Simulation summary

crystal, symmetry, system, functional, remark, defect formation enthalpy ΔHf [eV]
MgSc₂InN, P4/mmm, "Mg(Sc)⁰, 30-atom cell, from the pure elements", r2SCAN+D3(BJ), -, 1.57
Sr₂ScRuO₆, R3̄, "V(Sr)⁰, 30-atom cell, from the pure elements", HSE06, not the ground state; doubtful: it includes the strain energy of another functional's geometry, 9.52
Li₂PdBr₆, P3̄1m, "Br(Li)⁰, 27-atom cell, from the pure elements", PBEsol, doubtful: it includes the strain energy of another functional's geometry, 4.70
NbVI6, P-31m, "neutral I vacancy, 24-atom cell, from the pure elements", PET-OMat-S+D3(BJ) (machine-learned potential), -, 2.32
NiPS, Pca2₁, "V(S)⁰, 24-atom cell, from the pure elements", HSE06, doubtful: it includes the strain energy of another functional's geometry, 1.60
Ru₂CoNiAl₄, P4/mmm, "V(Co)⁰, 32-atom cell, from the pure elements", HSE06, doubtful: it includes the strain energy of another functional's geometry, 2.04
HFeO2, P1, "neutral O vacancy (site 3 of 4), 32-atom cell, from the pure elements", r2SCAN+rVV10, -, 4.05
Ga₄N₃As, Pm, "V(Ga)⁰ (site 7 of 8), 32-atom cell, from the pure elements", PBEsol, -, 1.32
LuFe₄Al₈, I4/mmm, "Cᵢ⁰, 26-atom cell, from the pure elements", PBEsol, -, 1.42
ZrNi6Ge6, P-31m, "neutral Ge vacancy (site 2 of 3), 39-atom cell, from the pure elements", BEEF-vdW, doubtful: it includes the strain energy of another functional's geometry, 1.19
SrNi₄SbAs₂, P4/mmm, "Ni(As)⁰, 32-atom cell, from the pure elements", r2SCAN, -, 2.27
BaSrZnWO₆, F4̄3m, "Zn(Sr)⁰, 40-atom cell, from the pure elements", LDA, doubtful: it includes the strain energy of another functional's geometry, 7.66
WCr₂BiO₈, Cmmm, "V(Cr)⁰, 24-atom cell, from the pure elements", HSE06, doubtful: it includes the strain energy of another functional's geometry, 8.67
SnSi3, P-4m2, "neutral Sn interstitial, 32-atom cell, Si-rich", PBEsol, -, 2.60
Nb5Si2P, Fmmm, "neutral P-on-Si antisite, 32-atom cell, from the pure elements", HSE06, doubtful: it includes the strain energy of another functional's geometry, -0.39
Na2MnSnSe4, P-4, "neutral Na vacancy (site 1 of 2), 32-atom cell, from the pure elements", HSE06, doubtful: it includes the strain energy of another functional's geometry, 3.20
Zr₂MoCu, Fm3̄m, "V(Zr)⁰, 32-atom cell, from the pure elements", PET-MAD-S 1.6 (machine-learned potential), -, 4.82
Mg₂HgZn₃Te₆, P3m1, "V(Te)⁰ (site 3 of 6), 36-atom cell, from the pure elements", r2SCAN+rVV10, -, 1.32
Ca₃Pd₂, R3̄, "V(Ca)⁰ (4-fold site), 30-atom cell, Ca-rich", PET-OMat-S (machine-learned potential), -, 2.02
RuCoGaSi, F4̄3m, "Ru(Co)⁰, 32-atom cell, from the pure elements", PBEsol, -, -0.56
Ag₂Al, P6̄2m, "V(Al)⁰ (site 1 of 2), 27-atom cell, Al-rich", PBEsol, doubtful, 0.56
In₆P₃AsSb₂, Pm, "As(In)⁰ (site 4 of 6), 24-atom cell, from the pure elements", HSE06, doubtful: it includes the strain energy of another functional's geometry, 1.98
Cs₂SrCdCl₆, Fm3̄m, "V(Cs)⁰, 30-atom cell, from the pure elements", vdW-DF2, doubtful: it includes the strain energy of another functional's geometry, 6.16
W₄Cr₅, I4/mmm, "V(W)⁰, 27-atom cell, Cr-rich", PBEsol, -, 3.39
Ta₄VN₅, P6̄m2, "v(Ta)⁰ (site 2 of 2), 40-atom cell, from the pure elements", HSE06, doubtful: it includes the strain energy of another functional's geometry, 4.19
In₃Ga₃P₄As₂, Pmm2, "V(As)⁰ (next to 2 Ga and 2 In), 24-atom cell, from the pure elements", LDA, doubtful: it includes the strain energy of another functional's geometry, 2.56
ScPt₂Zn, I4̄m2, "Sc(Pt)⁰ (site 2 of 2), 36-atom cell, from the pure elements", r2SCAN, -, 0.68
In₅AlAs₆, Pm, "V(As)⁰ (site 3 of 6), 24-atom cell, from the pure elements", r2SCAN, -, 2.76
In7P3As3Sb, Imm2, "neutral In vacancy (site 5 of 7), 28-atom cell, from the pure elements", MS-PBEl, doubtful: it includes the strain energy of another functional's geometry, 3.88
SiAsS, -, "V(Si)⁰ in a sheet, 36-atom cell, from the pure elements", SG4, -, 3.64
Mn₃WO₆, R3̄, "Oᵢ⁰, 40-atom cell, from the pure elements", HSE06, not the ground state, 0.18
NaBaHgSb, F4̄3m, "Na(Ba)⁰, 32-atom cell, from the pure elements", MACE-MPA-0+D3(BJ) (machine-learned potential), -, 1.15